Simulation summary

| compound | functional | valence band offset (Ge$_{0.875}$Sn$_{0.125}$ relative to Si$_{0.3125}$Ge$_{0.6875}$) [eV] | calculated energy gap of Si$_{0.3125}$Ge$_{0.6875}$ [eV] |
|---|---|---|---|
| Ge0.875Sn0.125/Si0.3125Ge0.6875 on Si0.59Ge0.41(001) | HSE06 + SOC | 0.585 | 0.847 |